Relaxed structures from a DFT study of S on As's site at the Ga core of the Frank partial of vacancy type in GaAs (F-43m)

They can include metastable forms and reference structures, such as a clean host or a free molecule. Learned potentials proposed many of the starting structures, and made any amorphous part.

The defect in the dipole's cell (As307Ga308S, charge -1), relaxed in r2SCAN:
616
Lattice="21.3215 -21.2769 -1.8854 20.0624 21.2769 1.9412 0 0 16.0337" pbc="T T T"
As 23.974 -11.875 0.05
Ga 26.293 -11.041 0.031
As 26.294 -8.579 0.035
Ga 28.538 -7.607 0.021
As 33.077 -7.449 0.036
Ga 7.866 -6.642 0.043
As 21.723 -5.311 0.045
As 28.551 -5.201 0.013
Ga 24.024 -4.531 0.037
As 7.913 -4.174 0.034
Ga 30.592 -3.849 0.036
As 35.285 -3.729 0.048
Ga 10.277 -3.618 -0.035
Ga 3.357 -2.961 0.03
As 24.058 -2.102 0.034
Ga 26.336 -1.259 0.025
As 3.499 -0.476 0.042
As 37.722 -0.35 0.048
As 19.11 -18.341 0.089
Ga 21.496 -17.58 0.092
As 21.586 -15.117 0.071
Ga 23.945 -14.341 0.06
Ga 16.949 -14.1 0.076
As 17.005 -11.636 0.069
Ga 19.351 -10.949 0.063
Ga 12.43 -10.408 0.076
As 19.381 -8.499 0.061
As 12.446 -7.954 0.087
Ga 21.702 -7.754 0.053
Ga 14.812 -7.392 0.057
Ga 35.279 -6.254 0.053
As 14.845 -4.962 0.059
Ga 17.188 -4.327 0.066
Ga 37.645 -2.846 0.054
As 17.227 -1.909 0.09
Ga 29.537 -1.691 0.051
Ga 19.536 -1.172 0.072
Ga 12.687 -0.597 0.089
Ga 14.947 2.119 0.213
As 12.591 1.737 0.859
Ga 9.474 7.585 1.788
As 7.367 6.184 1.935
As 14.088 7.657 1.925
As 9.532 10.051 1.867
Ga 11.689 11.341 1.915
Ga 27.466 -14.295 2.034
As 27.481 -11.789 2.039
Ga 29.69 -10.617 2.016
As 29.769 -8.155 2.034
Ga 25.154 -7.759 2.042
Ga 31.898 -6.776 2.045
As 25.164 -5.306 2.039
Ga 27.423 -4.371 2.02
As 31.914 -4.272 2.038
As 4.503 -3.844 2.033
Ga 6.89 -3.175 2.042
Ga 34.067 -2.922 2.049
As 27.729 -1.945 2.021
As 7.162 -0.669 2.032
As 34.082 -0.296 2.042
Ga 4.813 0.31 2.024
Ga 31.893 1.002 2.033
As 22.989 1.179 2.044
Ga 25.306 1.934 2.028
As 4.972 2.813 2.006
As 32.164 3.48 2.021
Ga 7.382 3.604 2.011
Ga 34.547 4.034 2.022
As 25.305 4.344 2.022
As 18.533 4.524 2.046
Ga 27.65 4.913 2.019
Ga 20.821 5.301 2.028
As 34.655 6.52 2.012
As 27.726 7.348 2.004
As 20.844 7.74 1.995
Ga 30.103 7.857 2.007
Ga 23.16 8.472 1.998
Ga 16.332 8.584 1.966
As 30.125 10.313 1.999
As 23.189 10.916 1.984
As 16.309 11.027 1.951
Ga 25.529 11.597 1.989
Ga 18.614 11.865 1.966
As 25.564 14.044 1.978
As 18.641 14.321 1.956
Ga 20.981 15.101 1.967
As 21.05 17.561 1.959
As 22.682 -18.409 2.099
Ga 17.943 -17.489 2.093
As 25.123 -15.152 2.066
As 18.066 -15.01 2.08
Ga 20.428 -14.277 2.077
As 20.484 -11.813 2.067
As 13.549 -11.338 2.07
Ga 22.821 -11.045 2.056
Ga 15.901 -10.717 2.072
As 22.846 -8.586 2.053
As 15.923 -8.267 2.073
As 8.959 -7.576 2.053
Ga 18.27 -7.622 2.066
Ga 11.307 -6.969 2.061
As 18.301 -5.186 2.067
As 11.324 -4.489 2.065
Ga 20.616 -4.455 2.055
Ga 13.731 -4.115 2.065
As 20.668 -2.019 2.062
As 13.692 -1.721 2.071
Ga 22.967 -1.246 2.05
Ga 16.065 -1.073 2.081
Ga 38.961 0.455 2.05
As 16.248 1.318 2.091
Ga 18.515 2.094 2.062
Ga 13.981 5.261 2.129
As 11.557 4.76 2.52
As 12.737 1.498 3.379
As 10.844 6.899 3.67
Ga 12.895 8.284 3.91
As 12.894 10.718 3.926
As 15.152 14.254 3.945
As 17.507 17.6 3.947
As 19.974 20.875 3.946
Ga 26.282 -11.039 4.043
As 26.289 -8.576 4.046
As 12.449 -7.941 4.043
Ga 28.52 -7.57 4.028
As 33.083 -7.461 4.046
As 28.518 -5.173 4.036
Ga 24.016 -4.535 4.048
Ga 30.578 -3.858 4.037
As 35.293 -3.729 4.049
Ga 3.354 -2.964 4.029
Ga 29.541 -1.688 4.021
Ga 26.356 -1.25 4.046
As 3.499 -0.48 4
Ga 1.165 0.394 3.995
As 30.563 0.499 4.042
Ga 35.373 0.522 4.037
As 26.405 1.135 4.047
Ga 21.859 2.017 4.05
Ga 15.029 2.117 4.025
As 8.555 2.611 4.042
As 35.623 3.052 4.032
Ga 3.752 3.646 3.992
As 28.74 4.104 4.044
As 21.913 4.45 4.038
Ga 31.127 4.476 4.038
Ga 24.224 5.178 4.043
Ga 17.424 5.346 4.048
As 31.211 6.935 4.017
Ga 33.575 7.48 4.019
As 24.274 7.61 4.002
As 17.435 7.78 3.991
Ga 26.613 8.265 3.988
Ga 19.731 8.584 4
As 26.643 10.7 3.987
As 19.748 11.033 3.978
Ga 29.017 11.243 3.998
Ga 15.133 11.775 3.953
Ga 22.075 11.79 3.985
As 22.121 14.247 3.974
Ga 24.474 14.961 3.984
Ga 17.47 15.131 3.957
Ga 19.875 18.398 3.956
As 19.112 -18.342 4.101
Ga 21.499 -17.585 4.104
As 21.586 -15.12 4.084
Ga 23.943 -14.345 4.073
Ga 16.947 -14.106 4.081
As 23.968 -11.878 4.062
As 17.004 -11.641 4.074
Ga 19.35 -10.95 4.071
Ga 12.437 -10.394 4.059
As 19.382 -8.5 4.068
Ga 21.705 -7.756 4.059
Ga 14.812 -7.371 4.082
Ga 7.862 -6.647 4.059
Ga 35.281 -6.255 4.058
As 21.718 -5.312 4.06
As 14.841 -4.936 4.091
Ga 17.192 -4.325 4.075
As 7.902 -4.179 4.064
Ga 37.647 -2.846 4.063
As 24.078 -2.105 4.052
As 17.23 -1.906 4.064
Ga 19.539 -1.167 4.055
Ga 12.692 -0.786 4.13
As 37.721 -0.35 4.053
Ga 8.24 0.107 4.147
As 19.558 1.263 4.091
As 15.162 4.51 4.09
Ga 10.269 -3.65 4.17
Ga 11.032 3.106 4.241
As 10.341 -1.234 4.811
Ga 28.626 1.81 4.8
Ga 9.558 7.341 5.792
As 9.603 9.891 5.838
As 7.351 6.146 5.902
As 13.991 7.534 5.944
Ga 11.688 11.32 5.927
Ga 27.499 -14.314 6.048
As 27.493 -11.803 6.036
Ga 29.719 -10.659 5.96
As 29.782 -8.179 6.004
Ga 25.152 -7.754 6.048
Ga 31.899 -6.773 6.04
As 31.91 -4.264 6.043
As 4.47 -3.857 6.04
As 34.144 -0.328 6.049
Ga 4.667 0.332 6.027
Ga 31.955 0.88 6.041
Ga 25.233 1.897 6.044
As 4.953 2.816 5.996
As 32.161 3.415 6.03
Ga 7.377 3.597 6.016
Ga 34.532 4.025 6.034
As 25.345 4.328 6.031
Ga 27.674 5.049 6.025
Ga 20.805 5.29 6.043
As 34.652 6.512 6.025
As 27.712 7.447 6.012
As 20.856 7.732 5.999
Ga 30.107 7.88 6.015
Ga 16.245 8.52 5.985
Ga 23.17 8.472 6.004
As 30.133 10.332 6.007
As 23.191 10.914 5.99
As 16.283 10.984 5.965
Ga 25.534 11.577 5.997
Ga 18.591 11.844 5.978
As 25.565 14.03 5.99
As 18.629 14.307 5.965
Ga 20.971 15.093 5.974
As 21.043 17.556 5.963
As 22.694 -18.408 6.112
Ga 17.94 -17.488 6.101
As 25.14 -15.152 6.076
As 18.063 -15.009 6.089
Ga 20.424 -14.277 6.084
As 20.482 -11.812 6.076
As 13.538 -11.318 6.076
Ga 22.817 -11.043 6.065
Ga 15.899 -10.731 6.078
As 22.845 -8.583 6.063
As 15.925 -8.287 6.075
As 8.973 -7.582 6.063
Ga 18.268 -7.627 6.073
Ga 11.357 -7.096 6.075
As 25.165 -5.302 6.054
As 18.296 -5.193 6.077
As 11.409 -4.669 6.081
Ga 20.612 -4.461 6.067
Ga 27.424 -4.365 6.05
Ga 13.743 -4.011 6.097
Ga 6.836 -3.173 6.059
Ga 34.083 -2.94 6.053
As 20.64 -2.027 6.065
As 27.75 -1.942 6.053
As 13.842 -1.568 6.137
Ga 22.944 -1.257 6.051
Ga 16.187 -1.031 6.084
As 6.918 -0.649 6.079
Ga 38.969 0.453 6.059
As 22.945 1.169 6.052
As 16.048 1.371 6.13
Ga 18.381 2.109 6.078
As 18.504 4.535 6.071
Ga 13.889 5.085 6.077
As 12.099 3.45 6.38
As 10.368 -1.19 7.34
Ga 28.625 1.81 7.276
As 10.699 6.888 7.854
Ga 12.822 8.217 7.939
As 12.877 10.676 7.937
Ga 26.293 -11.041 8.043
As 26.294 -8.579 8.046
Ga 28.539 -7.608 8.015
As 33.077 -7.45 8.049
As 28.55 -5.201 8.049
As 7.913 -4.174 8.05
Ga 30.591 -3.85 8.05
Ga 10.277 -3.618 7.981
Ga 3.357 -2.961 8.046
Ga 26.338 -1.256 8.034
Ga 8.31 0.21 7.968
Ga 1.166 0.395 8.034
As 30.559 0.497 8.038
As 26.408 1.131 8.041
As 8.589 2.82 8.037
As 35.623 3.048 8.038
Ga 3.773 3.646 8.003
As 28.737 4.109 8.012
As 21.92 4.449 8.041
Ga 31.126 4.476 8.018
Ga 24.228 5.18 8.017
As 31.21 6.935 8.017
Ga 33.571 7.493 8.023
As 24.271 7.612 8.014
As 17.445 7.779 7.984
Ga 26.611 8.263 8.034
Ga 19.739 8.581 7.993
As 26.64 10.696 8.013
As 19.75 11.028 7.982
Ga 29.011 11.241 8.012
Ga 15.11 11.767 7.96
Ga 22.075 11.786 7.99
As 22.113 14.24 7.98
As 15.146 14.253 7.954
Ga 24.462 14.951 7.987
Ga 17.466 15.132 7.966
As 17.509 17.603 7.958
Ga 19.881 18.402 7.967
As 19.999 20.878 7.956
As 19.11 -18.341 8.106
Ga 21.497 -17.58 8.108
As 21.586 -15.117 8.088
Ga 23.945 -14.341 8.076
Ga 16.949 -14.101 8.093
As 23.974 -11.875 8.065
As 17.004 -11.636 8.086
Ga 19.35 -10.949 8.08
Ga 12.43 -10.408 8.092
As 19.381 -8.499 8.078
As 12.445 -7.954 8.103
Ga 21.703 -7.754 8.066
Ga 14.812 -7.392 8.074
Ga 7.866 -6.642 8.06
Ga 35.279 -6.254 8.072
As 21.724 -5.31 8.075
As 14.845 -4.962 8.074
Ga 24.024 -4.531 8.059
Ga 17.188 -4.327 8.08
As 35.284 -3.729 8.07
Ga 37.644 -2.847 8.076
As 24.06 -2.101 8.058
As 17.226 -1.909 8.102
Ga 29.536 -1.691 8.054
Ga 19.536 -1.172 8.079
Ga 12.687 -0.596 8.106
As 3.499 -0.476 8.059
As 37.722 -0.351 8.065
Ga 35.374 0.517 8.061
As 19.562 1.258 8.051
Ga 21.859 2.016 8.054
Ga 10.697 4.385 8.142
As 15.105 4.523 8.118
Ga 17.38 5.349 8.08
Ga 14.944 2.119 8.229
As 12.589 1.737 8.877
Ga 9.473 7.583 9.82
As 14.089 7.656 9.94
As 9.531 10.049 9.903
Ga 11.689 11.34 9.933
Ga 29.682 -10.602 10.047
Ga 25.15 -7.765 10.048
Ga 27.416 -4.367 10.023
As 4.504 -3.844 10.049
As 7.162 -0.669 10.049
Ga 4.814 0.31 10.041
Ga 31.891 0.996 10.047
As 4.972 2.813 10.023
As 32.162 3.476 10.038
Ga 7.382 3.604 10.029
Ga 34.545 4.032 10.04
As 25.303 4.346 10.041
Ga 27.649 4.913 10.037
Ga 20.821 5.301 10.043
As 7.366 6.184 9.955
As 34.654 6.519 10.029
As 27.726 7.348 10.022
As 20.844 7.74 10.011
Ga 30.103 7.857 10.024
Ga 23.16 8.473 10.014
Ga 16.332 8.583 9.982
As 30.125 10.312 10.016
As 23.189 10.917 10
As 16.309 11.026 9.966
Ga 25.529 11.597 10.006
Ga 18.613 11.864 9.982
As 25.564 14.045 9.995
As 18.641 14.321 9.972
Ga 20.981 15.101 9.983
As 21.049 17.56 9.975
As 22.683 -18.408 10.116
Ga 17.943 -17.49 10.11
As 25.123 -15.15 10.083
As 18.066 -15.01 10.097
Ga 20.428 -14.277 10.093
Ga 27.466 -14.294 10.052
As 20.484 -11.813 10.083
As 27.481 -11.783 10.055
As 13.547 -11.34 10.086
Ga 22.821 -11.046 10.071
Ga 15.899 -10.719 10.089
As 22.842 -8.585 10.069
As 15.921 -8.269 10.089
As 29.759 -8.121 10.051
As 8.959 -7.576 10.069
Ga 18.267 -7.624 10.082
Ga 11.307 -6.969 10.077
Ga 31.91 -6.786 10.063
As 25.168 -5.311 10.079
As 18.292 -5.188 10.085
As 11.323 -4.489 10.081
Ga 20.605 -4.455 10.073
As 31.901 -4.292 10.059
Ga 13.73 -4.116 10.08
Ga 6.891 -3.175 10.059
Ga 34.068 -2.925 10.073
As 20.655 -2.019 10.075
As 27.72 -1.95 10.074
As 13.692 -1.721 10.087
Ga 22.947 -1.24 10.058
Ga 16.065 -1.073 10.094
As 34.081 -0.299 10.058
Ga 38.961 0.456 10.067
As 22.984 1.183 10.061
As 16.247 1.318 10.106
Ga 25.302 1.938 10.052
Ga 18.514 2.094 10.076
As 18.533 4.523 10.061
Ga 13.982 5.26 10.145
As 11.56 4.755 10.54
As 12.738 1.496 11.397
As 10.85 6.891 11.691
Ga 12.898 8.281 11.926
As 12.897 10.715 11.941
Ga 28.518 -7.549 12.044
Ga 3.356 -2.964 12.045
Ga 29.467 -1.665 12.037
As 3.5 -0.48 12.017
Ga 1.165 0.395 12.012
Ga 15.03 2.116 12.042
As 35.623 3.05 12.048
Ga 3.753 3.647 12.009
As 31.209 6.931 12.034
Ga 33.573 7.477 12.035
As 24.272 7.613 12.019
As 17.436 7.78 12.006
Ga 26.612 8.266 12.005
Ga 19.732 8.583 12.016
As 26.643 10.7 12.004
As 19.749 11.032 11.994
Ga 29.016 11.243 12.015
Ga 15.136 11.772 11.97
Ga 22.076 11.79 12.002
As 22.122 14.247 11.991
As 15.156 14.252 11.961
Ga 24.474 14.961 12
Ga 17.473 15.13 11.974
As 17.51 17.599 11.965
Ga 19.877 18.398 11.974
As 19.974 20.875 11.964
As 19.113 -18.34 12.117
Ga 21.501 -17.582 12.121
As 21.589 -15.115 12.1
Ga 23.948 -14.339 12.09
Ga 16.946 -14.108 12.098
As 23.973 -11.867 12.078
As 17.003 -11.643 12.09
Ga 19.349 -10.952 12.088
Ga 26.293 -11.031 12.06
Ga 12.436 -10.396 12.075
As 26.285 -8.551 12.062
As 19.379 -8.502 12.085
As 12.447 -7.942 12.059
Ga 21.701 -7.759 12.076
As 33.091 -7.47 12.063
Ga 14.811 -7.372 12.099
Ga 7.862 -6.647 12.076
Ga 35.288 -6.261 12.075
As 21.705 -5.316 12.077
S 28.51 -5.155 12.053
As 14.836 -4.937 12.108
Ga 23.994 -4.528 12.065
Ga 17.185 -4.325 12.091
As 7.902 -4.179 12.08
Ga 30.595 -3.775 12.055
As 35.296 -3.734 12.066
Ga 37.652 -2.845 12.08
As 24.028 -2.102 12.07
As 17.225 -1.906 12.081
Ga 26.3 -1.265 12.065
Ga 19.533 -1.165 12.071
Ga 12.694 -0.789 12.147
As 37.721 -0.349 12.07
As 30.566 0.483 12.059
Ga 35.372 0.519 12.053
As 26.399 1.123 12.063
As 19.554 1.265 12.107
Ga 21.853 2.019 12.066
As 8.556 2.61 12.059
As 28.738 4.095 12.06
As 15.163 4.509 12.107
As 21.911 4.452 12.054
Ga 31.124 4.472 12.055
Ga 24.221 5.182 12.059
Ga 17.425 5.345 12.064
Ga 10.269 -3.651 12.187
Ga 8.241 0.106 12.164
Ga 11.034 3.102 12.261
As 10.342 -1.235 12.828
Ga 28.624 1.798 12.813
Ga 9.559 7.339 13.808
As 7.352 6.146 13.919
As 9.604 9.894 13.855
Ga 11.696 11.313 13.944
Ga 29.711 -10.643 13.964
As 29.77 -8.145 14.021
As 25.17 -5.306 14.048
As 27.742 -1.946 14.034
Ga 4.667 0.332 14.044
As 4.953 2.816 14.013
As 32.16 3.41 14.046
Ga 7.377 3.596 14.033
As 25.342 4.33 14.045
Ga 27.673 5.045 14.04
As 34.651 6.51 14.042
As 27.711 7.444 14.028
As 13.995 7.531 13.961
As 20.856 7.732 14.017
Ga 30.106 7.878 14.031
Ga 16.248 8.518 14.002
Ga 23.169 8.473 14.021
As 30.132 10.331 14.024
As 23.19 10.914 14.007
As 16.286 10.982 13.982
Ga 25.534 11.577 14.014
Ga 18.593 11.843 13.994
As 25.565 14.03 14.007
As 18.631 14.306 13.982
Ga 20.973 15.093 13.991
As 21.046 17.556 13.98
As 22.694 -18.406 14.129
Ga 17.94 -17.488 14.117
As 25.141 -15.149 14.092
As 18.064 -15.008 14.105
Ga 20.425 -14.276 14.102
Ga 27.5 -14.313 14.064
As 20.482 -11.811 14.092
As 27.493 -11.797 14.054
As 13.537 -11.319 14.093
Ga 22.818 -11.043 14.084
Ga 15.898 -10.732 14.094
As 22.842 -8.583 14.08
As 15.923 -8.288 14.091
Ga 25.148 -7.76 14.076
As 8.973 -7.582 14.08
Ga 18.266 -7.629 14.091
Ga 11.357 -7.096 14.092
Ga 31.91 -6.782 14.056
As 18.288 -5.194 14.093
As 11.408 -4.67 14.098
Ga 20.6 -4.461 14.083
Ga 27.419 -4.36 14.082
As 31.898 -4.283 14.057
Ga 13.741 -4.012 14.115
As 4.47 -3.857 14.058
Ga 6.837 -3.174 14.076
Ga 34.085 -2.942 14.064
As 20.625 -2.027 14.085
Ga 22.922 -1.251 14.076
Ga 16.189 -1.032 14.103
As 6.919 -0.65 14.096
As 34.144 -0.33 14.066
Ga 38.97 0.455 14.076
Ga 31.955 0.875 14.062
As 22.939 1.172 14.068
As 16.049 1.37 14.148
Ga 25.227 1.9 14.054
Ga 18.381 2.11 14.096
Ga 34.531 4.022 14.05
As 18.504 4.535 14.089
Ga 13.89 5.082 14.094
Ga 20.805 5.29 14.061
As 13.843 -1.569 14.155
As 12.104 3.441 14.399
Ga 28.626 1.806 15.291
As 10.368 -1.191 15.358
As 10.706 6.882 15.865
Ga 8.31 0.208 15.985
As 26.405 1.129 16.042
Ga 3.774 3.648 16.02
As 28.737 4.106 16.027
Ga 31.126 4.475 16.034
Ga 24.228 5.18 16.034
As 31.21 6.934 16.034
Ga 33.57 7.492 16.04
As 24.271 7.612 16.031
As 17.446 7.779 16.003
Ga 12.825 8.215 15.956
Ga 26.611 8.262 16.049
Ga 19.74 8.58 16.011
As 12.882 10.674 15.956
As 26.64 10.696 16.029
As 19.751 11.028 16
Ga 29.011 11.241 16.028
Ga 15.114 11.765 15.976
Ga 22.075 11.786 16.008
As 22.113 14.24 15.998
As 15.15 14.251 15.972
Ga 24.462 14.951 16.004
Ga 17.469 15.132 15.982
As 17.513 17.603 15.974
Ga 19.884 18.403 15.983
As 19.999 20.879 15.973
Ga 1.166 0.396 16.051
As 30.56 0.497 16.058
Ga 35.374 0.518 16.08
As 19.562 1.258 16.07
Ga 21.86 2.016 16.074
As 8.589 2.818 16.053
As 35.623 3.049 16.054
As 21.92 4.449 16.059
As 15.105 4.523 16.136
Ga 17.381 5.349 16.098
Ga 10.699 4.379 16.156
